DFT results

| compound | space group | system | theory | remark | result | experiment |
|---|---|---|---|---|---|---|
| cubic niobium(IV) carbide | - | - | WC | - | mean density of states in a window of roughly ±0.4 eV centred on EF 0.358 states/eV per atom | - |
| KH2PO4 | Fdd2 | As substituting for P, 1 in 4 | hybrid DFT (HSE06) | - | a 10.69 angstrom; b-axis lattice constant 10.82 angstrom; lattice constant c 7.083 angstrom; average distance from the dopant site to its 4 nearest neighbors 1.691 angstrom; ΔV/V (per-atom volumes) 2.049 % | - |
| Al3Ga7 | #2 | neutral Ga antisite on the Al site (next to 2 Al and 10 Ga), 30-atom host supercell, Ga-rich regime | DFT (r2SCAN) | - | formation energy E_f 0.47 eV | - |
| Nb2ZrN (100) surface | #129 | film thickness 9.8 Å | HISS | - | calculated energy band gap 0.00 eV | - |
| AuNi4Sc | #216 | - | SCAN+rVV10 | - | mean density of states in a window of roughly ±0.4 eV centred on EF 0.927 states/eV per atom | - |
| TaHfS3Se | - | substitutional Nb on the Ta site in a sheet, 1 of 6 replaced | PET-OMat-S (machine-learned potential) | - | energy of substitution 0.04 eV | - |
| Zn6HfSc2 (10-10) surface | #191 | film thickness 19.3 Å | hybrid DFT (HSE06) | - | mean density of states in a window of roughly ±0.2 eV centred on EF 0.584 states/eV per atom | - |
| Nb2Fe | I4/mmm | (100) surface, 6.2 Å film | N12 | - | net magnetization 0.45 μB/atom | - |
| ZnSrB2O5 | #5 | neutral O vacancy (site 3 of 3), relative to the pure elements, supercell of 27 atoms | DFT (PBEsol) | - | formation energy E_f 5.08 eV | - |
| MgZrGe2O7 | C2 | neutral O interstitial, 33-atom cell | r²SCAN+rVV10 | - | total spin moment per cell 2 μB; maximum spin magnetic moment on a single atom 1.309 μB | - |
| Mg3BeGe4P8 | C2 | - | hybrid DFT (HSE06) | - | onset of the high-absorption region (α ≥ 10/μm) 2.964 eV; optical reflectivity at a wavelength of 589 nm 26.64 %; n at 589 nm 3.134; imaginary part of the refractive index at 589 nm 0.010; n at 193 nm 2.212; imaginary part of the refractive index at 193 nm 2.561 | - |
| Mo4Zr9O3 | #194 | substitutional F on the O site, 1 of 6 replaced | DFT (r2SCAN) | - | mean density of states in a window of roughly ±0.4 eV centred on EF 0.640 states/eV per atom | - |
| Fe3La2 | #164 | - | PET-OMat-S (machine-learned potential) | doubtful: it relaxed to a cell whose proportions differ from the given one's by over 8%; without LO-TO splitting | highest optical phonon frequency at Γ 261 cm^-1 | - |
| Ca5VO6 | C2/m | - | HISS | not the ground state | calculated largest energy gap near the Fermi level 3.794 eV; calculated energy gap between occupied and unoccupied states 3.794 eV; maximum spin magnetic moment on a single atom 2.505 μB | - |
| MnWTa2 | #225 | substitutional Cr on the W site, 12.5% Cr doping | GAM | - | mean density of states in a window of roughly ±0.4 eV centred on EF 0.705 states/eV per atom | - |
| Sr3Na3P2Sb | #157 | - | vdW-DF3-opt1 | - | calculated largest energy gap near the Fermi level 0.877 eV; calculated energy gap between occupied and unoccupied states 0.877 eV | - |
| vanadium mononitride | #109 | - | hybrid DFT (HSE06) | doubtful: it includes the strain energy of another functional's geometry | enthalpy of formation -1.29 eV per atom | VN (Fm-3m): formation enthalpy = -217.2 kJ/mol (298 K) |
| Mg6AuBi2 | P-62m | (10-10) surface, 6.6 Å film | DFT (r2SCAN) | - | surface energy per unit area 0.51 J m-2 | - |
| Cu2AgI4 | #111 | substitutional Cd on the Cu site, 1 of 8 replaced | r²SCAN+D3(BJ)-ATM | - | mean density of states in a window of roughly ±0.4 eV centred on EF 0.679 states/eV per atom | - |
| silver nickel oxide (001) surface | #15 | film thickness 9.9 Å | HSE12 | - | net magnetization 0.25 μB/atom | - |
| TiHfSi (100) surface | #129 | film thickness 11.2 Å | DFT (PBEsol) | - | surface energy per unit area 2.50 J m-2 | - |
| Bi2NiAu (10-10) surface | #164 | film thickness 3.8 Å | r²SCAN+rVV10 | - | surface energy per unit area 0.59 J m-2 | - |
| VTeSe4 | #12 | substitutional Po on the Te site, 1 of 6 replaced | DFT (r2SCAN) | - | mean density of states in a window of roughly ±0.4 eV centred on EF 0.321 states/eV per atom; spin polarisation in the vicinity of the Fermi level 53.23 %; total spin moment per cell 6.686 μB; maximum spin magnetic moment on a single atom 1.595 μB | - |
| YPSe4 | #2 | - | HLE17 | doubtful | hole conductivity effective mass (directional harmonic mean) 1.651 m_0 | - |
| AlGaAu2Y | #129 | neutral Y vacancy, relative to the pure elements, supercell of 30 atoms | r²SCAN+rVV10+SOC | doubtful: it includes the strain energy of another functional's geometry | formation energy E_f 4.15 eV | - |
| Ti2V2C3N | R-3m | Sn substituting for V, 1 in 8 | hybrid DFT (HSE06) | - | mean density of states in a window of roughly ±0.4 eV centred on EF 0.309 states/eV per atom | - |
| Rh5Y2P2 | #123 | substitutional Te on the P site, 1 of 8 replaced | DFT (r2SCAN) | doubtful: two programs disagree under PBEsol | energy of substitution 2.16 eV | - |
| FeTiSi | #62 | neutral Fe antisite on the Si site, relative to the pure elements, supercell of 24 atoms | SevenNet-l3i5 (machine-learned potential) | - | formation energy E_f 2.42 eV | - |
| CdZnMg2S3Se | #38 | - | rSCAN | - | electron band mass 0.22 m_0 | - |
| Y5CuGa4 | P4/mmm | (101) surface, 13.7 Å film | DFT (LDA) | - | work function φ 3.77 eV | - |
| BiAg3Te4 | #12 | neutral Ag antisite on the Te site (next to 5 Ag and 1 Bi), 24-site supercell | OFR2 | - | mean density of states in a window of roughly ±0.4 eV centred on EF 0.429 states/eV per atom | - |
| Y5Sb3 | #193 | neutral Sb vacancy, 32-site supercell | DFT (PBEsol) | - | mean density of states in a window of roughly ±0.4 eV centred on EF 0.872 states/eV per atom | - |